Crystal & Space group & System & Method & Remark & Hole effective mass mh* harmonically averaged over directions [m_e] \\
\hline
InGaAlAs3 & Imm2 & - & PBEsol+D3(BJ) & - & 0.089 \\
cubic BaTiO3 & Pm-3m & +1% [110] uniaxial strain, lateral dimensions fixed & PBEsol & doubtful & 1.136 \\
LaScO3 & P3m1 & at 4 GPa & PBEsol & doubtful & 2.069 \\
ZrTi3O8 & C222 & +1.6% (010) biaxial strain & r²SCAN & doubtful & 2.176 \\
MgCd4ZnS6 & P3m1 & - & GLLB-SC & - & 0.572 \\
BaCaTi2O6 & Fm-3m & +1.5% biaxial strain in (111), no Poisson relaxation & r²SCAN+SOC & doubtful: the result may have an error that comes from the set-up or the analysis & 1.248 \\
Hf2ZrSi3N8 & P1 & -2% (010) biaxial strain & optB88-vdW & - & 1.471 \\
AlBN2 & P-6m2 & under 2 GPa pressure & PBE+D3 & - & 1.861 \\